Simulation summary

In$_{4}$Sb$_{3}$I$_{3}$ (P2/m), (001) in-plane biaxial strain of -0.75% by PBEsol => lattice parameter along the a axis 7.232 Å, lattice parameter b 4.600 Å, c 9.850 Å, theoretical density 6.107 g/cm³, average nearest-neighbour interatomic distance 2.909 Å, distance from iodine to the closest atom in its first coordination shell 2.900 Å
Sn$_{4}$S$_{5}$Se$_{3}$, free-standing 2D crystal, uniaxially strained in-plane by +0.5%, normal to a shortest lattice vector by LDA => E(ε) − E(0) 0.140 meV per atom, uniaxial stress (tension positive) 0.344 N/m
HfZrO$_{4}$ (C2/c) by LDA => energy relative to the Pmmn ordering -0.419 meV per atom
SnGeSi$_{2}$O$_{8}$ (Pmmm), uniaxial strain ε = +1.6% along [010] by HSE06@PBE => theoretical smallest direct gap 4.153 eV
Cs$_{4}$K$_{2}$Fe$_{2}$O$_{5}$ (P4$_{2}$/mnm) by PBE+U => lattice parameter along the a axis 7.157 Å, c 13.06 Å
BaSnTi2O6 (P4mm) by SevenNet-0+D3(BJ) (machine-learned potential) (remark: doubtful: it relaxed to a cell whose proportions differ from the given one's by over 8%) => lowest zone-center optical phonon frequency (negative if imaginary) -110.8 cm⁻¹
Pb$_{3}$Hf$_{2}$S$_{7}$ (I4/mmm) by PET-OMat-S (machine-learned potential) => lowest zone-center optical phonon frequency (negative if imaginary) -104.5 cm⁻¹
SnHfSiO$_{6}$ (P2), uniaxial strain ε = -1.5% along [010] by LDA (remark: doubtful) => reciprocal of the direction-averaged inverse hole effective mass 2.886 m_0
TlCu$_{3}$O$_{2}$ (R-3m) by SevenNet-l3i5 (machine-learned potential) => compression modulus 53 GPa
CrNbCN (R3m) by revTPSS => mean density of states in a window of roughly ±0.2 eV centred on E$_{F}$ 0.263 states/eV per atom, average electron speed at the Fermi level 4.616 10⁵ m/s, spin polarisation in the vicinity of the Fermi level -37.03 %, largest on-site spin moment 2.098 Bohr magnetons
MnFe (P4/mmm) by PBEsol (remark: doubtful: the run may have ended in a false, metastable or unconverged electronic or spin state) => theoretical density 9.125 g/cm³, average nearest-neighbour interatomic distance 2.425 Å, lattice parameter along the a axis 2.425 Å, c 3.429 Å, avg. NN distance at the Mn site (12 neighbors) 2.425 Å
Li$_{3}$PS$_{4}$ (I-42m), (110) in-plane biaxial strain of +1.5% by PBE => out-of-plane strain ε$_{⊥}$ for the (110) orientation -1.343 %
Co (Fm-3m), spin polarisation off by r2SCAN => mean density of states in a window of roughly ±0.4 eV centred on E$_{F}$ 1.953 states/eV per atom
GaAlPSb (I-4m2) by PBEsol => electron effective mass 0.08 m_0
TiO$_{2}$ (P4$_{2}$/mnm), keeping the VO$_{2}$ lattice by LDA => lowest zone-center optical phonon frequency (negative if imaginary) 24.45 cm⁻¹
Ge2SiN4 (P21/m) by LDA => theoretical energy gap 3.09 eV
ZrMoGeSi$_{3}$ (Amm2), uniaxial strain ε = -2.25% along [100] by PBEsol => V/N 14.9 Å3/atom
Ga3AlN3As (P3m1) by PBEsol (remark: doubtful) => mean density of states in a window of roughly ±0.2 eV centred on E$_{F}$ 0.163 states/eV per atom
Sn$_{2}$Ge$_{3}$S$_{2}$Te$_{3}$ (Cm), uniaxially strained by -2.4% along [010], zero transverse strain by r2SCAN => E(ε) − E(0) 4.700 meV per atom, uniaxial tensile stress (negative in compression) -2.244 GPa
Li$_{4}$NbO$_{4}$ (I4/m), (001) in-plane biaxial strain of +2% by PET-OMat-S (machine-learned potential) => E(ε) − E(0) 2.978 meV per atom, mean biaxial stress (tension positive) 2.373 GPa
Ni6MnS8 (Fm-3m) by PBE => ΔE$_{f}$ -0.29 eV/atom
Si$_{8}$C$_{7}$Ge (P3m1), at a pressure of 4 GPa by GFN1-xTB (tight binding) => V/N 12.4 Å3/atom
MgFe$_{2}$O$_{4}$ (I4$_{1}$/amd), (100) in-plane biaxial strain of +1.6% by PBEsol => largest on-site spin moment 3.703 Bohr magnetons, E(ε) − E(0) 4.117 meV per atom, mean biaxial stress (tension positive) 4.163 GPa; vs observed: MgFe2O4 (spinel, Fd-3m): ordered moment 2.48 μB (for Fe, Fe3+ on octahedral B site, 14 mol% Mg on A sites, neutron diffraction)
GdYO3 (P3m1) by MACE-MPA-0 (machine-learned potential) => ΔE$_{f}$ -3.62 eV/atom